{"formula": "VRh6Al", "sg": "#123", "xc": "r²SCAN", "V 3d orbital occupancy per atom": 3.7, "occupied V 3d band centre relative to E_F [eV]": -2.25, "Rh 4d orbital occupancy per atom": 8.2, "occupied Rh 4d band centre relative to E_F [eV]": -2.93, "Al 3p orbital occupancy per atom": 2.1, "occupied Al 3p band centre relative to E_F [eV]": -3.96}
{"formula": "Pd2SnSb", "sg": "#57", "xc": "r²SCAN", "Sb 5s orbital occupancy per atom": 1.7, "occupied Sb 5s band centre relative to E_F [eV]": -9.66, "Sb 5p orbital occupancy per atom": 3.2, "occupied Sb 5p band centre relative to E_F [eV]": -3.59}